First-principles data

crystal, symmetry, case, theory, remark, electron affinity (EA) [eV]
CaZnAs, C2/m, "(010) surface, 4.2 Å film", TM, -, 2.81
Cu2SiS3, Fdd2, "(010) surface plane, 16.5 Å thin film", LDA, doubtful: the result may owe much to the strain of another method's geometry, 4.25
GaAl3P2Sb2, Cm, "(010) surface plane, 4.1 Å thin film", PBEsol, -, 3.82
holmium oxyfluoride (HoOF), R-3m, "(10-11) surface plane, 9.7 Å thin film", HSE06, -, 1.59
MgCdSe2, Cm, "(010) surface, 4.3 Å film", HSE06, -, 3.32
Pb3CdS4, Imm2, "(100) surface, 10.1 Å film", HSE12+SOC, -, 4.05
ordered Ga0.6Al0.4P, Imm2, "(100) surface plane, 7.7 Å thin film", PBEsol, -, 4.32
ordered Sn0.4Ge0.6Te, Cm, "(010) surface plane, 8.5 Å thin film", r2SCAN, -, 3.97
CaMgSbI, R-3m, "sheet, layer count 1", r2SCAN+D3(BJ), -, 3.54
europium hydride bromide (EuHBr), P4/nmm, "(100) surface plane, 10.1 Å thin film", r2SCAN, -, 1.76
CuIrS2, R-3m, "(11-20) surface plane, 14.3 Å thin film", HSE12s, -, 4.62
BaCoTe2O8, C2/m, "(100) surface plane, 12.7 Å thin film", PBEsol, -, 4.95
Hf2Pt3S7Se3, Cm, "sheet, layer count 1", r2SCAN+D3(BJ), doubtful, 4.77
Sr2CdSb2, Cmc2_1, "(110) surface plane, 9.1 Å thin film", r2SCAN, -, 2.16
Na2SrCoO4, I-4, "(100) surface, 14.2 Å film", r2SCAN, -, 4.88
zirconium fluoride (ZrF4), P2_1/c, "(001) surface plane, 3.8 Å thin film", HSE06, -, 4.85